Calculated properties

Compound, Space group, Theory, Result
K2AgGeCl5, Cmc21, r2SCAN+rVV10, average Bader volume per K atom 21.1 Å^3; average Bader volume per Ag atom 21.6 Å^3; average Bader volume per Ge atom 19.3 Å^3; average Bader volume per Cl atom 31.5 Å^3
As3Ca2Rh4Zn, "P-4m2, no. 115", r2SCAN, average Bader volume per Ca atom 13.2 Å^3; average Bader volume per Rh atom 19.8 Å^3; average Bader volume per Zn atom 13.4 Å^3; average Bader volume per As atom 18.9 Å^3
Au4Ba3Mg4, "I-43m, no. 217", r2SCAN, DOS at the Fermi level 0.63 per eV per atom
Hf2CoIr2CuGa2, P-4m2, r2SCAN, theoretical band gap Eg 0.00 eV
AgLa6Se5, "C2/m, no. 12", r2SCAN+rVV10, DOS at the Fermi level 0.58 per eV per atom
FeMgO10Ti4, "Amm2, no. 38", r2SCAN+U, electron density-of-states effective mass 7.1 m_e; effective density of states at the conduction band edge at 300 K 4.7e+20 cm^-3; energy separation to the next conduction band of the same spin 0.02 eV; valence band DOS mass 18 m_e; 300 K effective density of valence-band states NV 1.8e+21 cm^-3; ΔE to next VB (same spin) 1.37 eV
C15H18N2O2S, "P-1, no. 2", r2SCAN+rVV10, average Bader volume per C atom 9.9 Å^3; average Bader volume per H atom 6.3 Å^3; average Bader volume per O atom 16.8 Å^3; average Bader volume per N atom 14.7 Å^3; average Bader volume per S atom 5.5 Å^3
Co3Ir12Mn, "P4/mmm, no. 123", r2SCAN, abs(m_spin) on Mn (SOC) 3.42 μB; abs(m_spin) on Co (SOC) 1.92 μB; total ms (with SOC) 0.22 μB per formula unit
IrNiRh2, "Pmmm, no. 47", r2SCAN, "intraband plasma frequency 5.56 eV; RMS Fermi velocity 3.81 ×10⁵ m/s; ρ0λ product 6.53 ×10⁻¹⁶ Ω m²; lowest free-carrier plasma energy 4.76 eV; ωp,max 6.55 eV; resistivity–mean free path product along the best axis 4.76 ×10⁻¹⁶ Ω m²"
Cs2LiAuCl6, I4/mmm, r2SCAN+rVV10, electron band mass 3.90 m_e
phenakite-type lithium selenate, -, r2SCAN, per-atom electron population of the occupied Se(4p) states 1.4; VBM-referenced center of mass of the occupied Se 4p partial DOS -5.09 eV; per-atom electron population of the occupied O(2p) states 5.0; VBM-referenced center of mass of the occupied O 2p partial DOS -1.93 eV
AuSb4Sn5, "I4/mmm, no. 139", r2SCAN+rVV10, theoretical band gap Eg 0.00 eV